Computed values

According to rev-vdW-DF2, adsorbed MoO₂Br₂ on the Si-terminated tetragonal-phase MoSi₂(112) slab with a preadsorbed CH₃ coverage of 6.5 nm⁻² (slab area 1.24 × 10⁻¹⁴ cm² per cell) (remark: the surface itself rearranges; the layer rearranges into a higher form than its reference, and a lower one may exist; it may split as it lands; the layer has a lower arrangement that the search missed; may include a further rebuilding of the surface) has a longest molybdenum-oxygen bond length in the adsorbate of 2.24 Å.